DFT results

According to r2SCAN, Ag5Au6Ge (space group Immm, No. 71) has a states at the Fermi level per eV per atom of its element (Ag 4d) of 0.050, a states at the Fermi level per eV per atom of its element (Au 5d) of 0.096, a states at the Fermi level per eV per atom of its element (Ge 4s) of 0.088 and a states at the Fermi level per eV per atom of its element (Ge 4p) of 0.69.
At the r2SCAN level, Mn3P (space group I-4, No. 82) shows a states at the Fermi level per eV per atom of its element (Mn 3d) of 0.65 and a states at the Fermi level per eV per atom of its element (P 3p) of 0.15.
According to r2SCAN+rVV10, RuI2Cl (space group Amm2, No. 38) has a states at the Fermi level per eV per atom of its element (Ru 4d) of 0.24, a states at the Fermi level per eV per atom of its element (I 5p) of 0.080 and a states at the Fermi level per eV per atom of its element (Cl 3p) of 0.046.
At the r2SCAN level, Pd3PtAu4 (space group I4/mmm, No. 139) shows a states at the Fermi level per eV per atom of its element (Pd 4d) of 0.66, a states at the Fermi level per eV per atom of its element (Pt 5d) of 0.74 and a states at the Fermi level per eV per atom of its element (Au 5d) of 0.16.
At the r2SCAN level, ScPdZn2 (space group Cmcm) shows a states at the Fermi level per eV per atom of its element (Sc 3d) of 1.01, a states at the Fermi level per eV per atom of its element (Pd 4d) of 0.14 and a states at the Fermi level per eV per atom of its element (Zn 3d) of 0.011.
At the r2SCAN level, La3CoAl3Ge2 (space group P-62m, No. 189) shows a states at the Fermi level per eV per atom of its element (La 5d) of 0.47, a states at the Fermi level per eV per atom of its element (La 4f) of 0.039, a states at the Fermi level per eV per atom of its element (Co 3d) of 0.48, a states at the Fermi level per eV per atom of its element (Al 3p) of 0.13, a states at the Fermi level per eV per atom of its element (Ge 4s) of 0.006 and a states at the Fermi level per eV per atom of its element (Ge 4p) of 0.080.
According to r2SCAN, AuIn8Bi2 (space group C2/m) has a states at the Fermi level per eV per atom of its element (Au 5d) of 0.076, a states at the Fermi level per eV per atom of its element (In 5s) of 0.12, a states at the Fermi level per eV per atom of its element (In 5p) of 0.30, a states at the Fermi level per eV per atom of its element (Bi 6s) of 0.050 and a states at the Fermi level per eV per atom of its element (Bi 6p) of 0.42.
According to r2SCAN, TiNb2Te4 (space group C2/m, No. 12) has a states at the Fermi level per eV per atom of its element (Ti 3d) of 1.29, a states at the Fermi level per eV per atom of its element (Nb 4d) of 0.66, a states at the Fermi level per eV per atom of its element (Te 5s) of 0.006 and a states at the Fermi level per eV per atom of its element (Te 5p) of 0.13.
According to r2SCAN, YMgB (space group Cmcm, No. 63) has a states at the Fermi level per eV per atom of its element (Y 4d) of 0.88 and a states at the Fermi level per eV per atom of its element (B 2p) of 0.27.
At the r2SCAN level, CeIrIn5 (space group P4/mmm, No. 123) shows a states at the Fermi level per eV per atom of its element (Ce 5d) of 0.41, a states at the Fermi level per eV per atom of its element (Ce 4f) of 1.23, a states at the Fermi level per eV per atom of its element (Ir 5d) of 0.35, a states at the Fermi level per eV per atom of its element (In 5s) of 0.051 and a states at the Fermi level per eV per atom of its element (In 5p) of 0.23.
According to r2SCAN, HfCoRhSn (space group F-43m, No. 216) has a states at the Fermi level per eV per atom of its element (Hf 5d) of 0.27, a states at the Fermi level per eV per atom of its element (Co 3d) of 0.078, a states at the Fermi level per eV per atom of its element (Rh 4d) of 0.13, a states at the Fermi level per eV per atom of its element (Sn 5s) of 0.005 and a states at the Fermi level per eV per atom of its element (Sn 5p) of 0.075.
At the r2SCAN level, Sc4CuAgGa2 (space group R-3m, No. 166) shows a states at the Fermi level per eV per atom of its element (Sc 3d) of 0.83, a states at the Fermi level per eV per atom of its element (Cu 3d) of 0.10, a states at the Fermi level per eV per atom of its element (Ag 4d) of 0.069, a states at the Fermi level per eV per atom of its element (Ga 4s) of 0.007 and a states at the Fermi level per eV per atom of its element (Ga 4p) of 0.11.
According to r2SCAN, Fe3Ni6Al (space group P2_1/m, No. 11) has a states at the Fermi level per eV per atom of its element (Fe 3d) of 0.58, a states at the Fermi level per eV per atom of its element (Ni 3d) of 0.50 and a states at the Fermi level per eV per atom of its element (Al 3p) of 0.21.
At the r2SCAN level, MgHfPd4Zn2 (space group P4/mmm) shows a states at the Fermi level per eV per atom of its element (Hf 5d) of 0.95, a states at the Fermi level per eV per atom of its element (Pd 4d) of 0.20 and a states at the Fermi level per eV per atom of its element (Zn 3d) of 0.008.
According to r2SCAN, Sr3Mg3Sn8 (space group Immm, No. 71) has a states at the Fermi level per eV per atom of its element (Sr 4d) of 0.35, a states at the Fermi level per eV per atom of its element (Sn 5s) of 0.067 and a states at the Fermi level per eV per atom of its element (Sn 5p) of 0.39.
According to r2SCAN, SrMgAuGa2 (space group Imm2, No. 44) has a states at the Fermi level per eV per atom of its element (Sr 4d) of 0.53, a states at the Fermi level per eV per atom of its element (Au 5d) of 0.074, a states at the Fermi level per eV per atom of its element (Ga 4s) of 0.038 and a states at the Fermi level per eV per atom of its element (Ga 4p) of 0.47.